First-principles data

Within DFT-PBEsol, Li2BaP2 (Fmmm) is found to have a volume of 19.5 Å³ per atom.
Within DFT-r2SCAN, intermetallic Sc2Fe3Al (No. 194) (remark: doubtful) is found to have a volume of 15.3 Å³ per atom.